First-principles data

monoclinic HfO2 (space group P21/c), interstitial Mo, net spin 1 μB at charge +3 and 2 μB at charge +2, in a metastable form at charge +3; DFT (r2SCAN) (remark: the host also self-traps holes; such energies were too low in their lab check); vertical emission energy if radiative (hole capture at charge +2): 0.98 eV; vertical photoionization energy (hole release from charge +3): 2.76 eV
alpha-quartz SiO$_{2}$, $\mathrm{O_{i}}$–$\mathrm{H_{i}}$ pair, net spin 1 μB at charge 0 and 0 μB at charge -1, in a metastable form at charge 0; HISS (remark: such values missed their lab check); vertical emission energy if radiative (electron capture at charge 0): 2.46 eV; vertical photoionization energy (electron release from charge -1): 7.82 eV; vertical emission energy if radiative (hole capture at charge -1): 1.15 eV; vertical photoionization energy (hole release from charge 0): 6.51 eV